Computed values

Within r2SCAN, As substituting for S (2-fold site) in Au5BiS4 in P-1 (1 in 12) is found to have a substitution energy of 0.82 eV. Within SevenNet-0 (machine-learned potential), Cs at the Ba position (Cs_Ba) in BaSi2 (barium disilicide) in P6/mmm (substitution level 1/12) is found to have a substitution energy of 1.58 eV. Within MACE-MPA-0 (machine-learned potential), a substitutional Pb impurity (Pb_Ag) in hcp silver in P6_3/mmc (substitution level 1/36) is found to have a substitution energy of 0.34 eV. Mg substituting for Mo (12-fold site) in Mo3B2 in P4/mbm (1 in 18) was studied in PBEsol (remark: doubtful), where its substitution energy equals 0.42 eV. Within AM05, Sr at the W position (Sr_W) in β-tungsten disilicide (substitution level 1/9) (remark: doubtful: it includes the strain energy of another functional's geometry) is found to have a substitution energy of 4.81 eV. Within r2SCAN, Na at the Sr position (Na_Sr) in SrMg2InSn in I4mm (substitution level 1/9) is found to have a substitution energy of 1.43 eV. Within r²SCAN+SOC, Zr substituting for Hf (12-fold site) in Hf6VAs2 in P31m (1 in 18) (remark: doubtful: it includes the strain energy of another functional's geometry) is found to have a substitution energy of -0.03 eV. Ga substituting for In in Pd2InO4 in C2/c (1 in 4) was studied in r2SCAN, where its substitution energy equals 0.31 eV. Al at the Zn position (Al_Zn) (site 2 of 3) in Ca2Pt3PdZn4 in C222 (substitution level 1/12) was studied in PET-OMAD-S (machine-learned potential), where its substitution energy equals -0.80 eV. Within PBEsol, Ni substituting for Si in Si in Ia-3 (1 in 64) is found to have a substitution energy of 0.00 eV. Sn substituting for In (site 2 of 2) in ScIn2CrO6 in R3 (1 in 8) was studied in r²SCAN+rVV10 (remark: doubtful: it includes the strain energy of another functional's geometry), where its substitution energy equals 1.66 eV. Within r2SCAN, Ag substituting for Cu in Sc4PtCu2Al in R-3m (1 in 8) is found to have a substitution energy of 0.04 eV. Within vdW-DF3-opt1, V substituting for Mo in MoPt2Si3 in Pmc21 (1 in 4) is found to have a substitution energy of 0.00 eV. Co at the In position (Co_In) (site 1 of 2) in super-Cmcm indium antimonide (substitution level 1/12) was studied in vdW-DF2 (remark: doubtful: it includes the strain energy of another functional's geometry), where its substitution energy equals 1.02 eV. Within r2SCAN, Mo at the Cr position (Mo_Cr) in PdCrO4 in I4_1md (substitution level 1/4) (remark: doubtful) is found to have a substitution energy of -0.67 eV. Within rVV10, Hf at the Zr position (Hf_Zr) in ZrI2Cl in Ama2 (substitution level 1/8) is found to have a substitution energy of 0.38 eV.